Simulation summary

| Compound | Case | Functional | Remark | Isotropic part of the ¹⁷O hyperfine tensor [MHz] | ¹⁷O dipolar hyperfine coupling T (A∥ = a_iso + 2T) [MHz] |
|---|---|---|---|---|---|
| m-HfO₂ | Ca_Hf–F_O, charge 0, spin 1/2, on the O site with 3 Hf at a mean 2.08 Å, about C1 symmetry, nucleus: O with 1 O at 2.13 Å and 4 Hf at 2.21 to 2.34 Å, 2.13 Å from the atom with the most spin | r2SCAN on HSE06 geometries | this charge is never the stable one; in a test radical the isotropic part was over 25% off the all-electron value | -84.2 | -57.9 |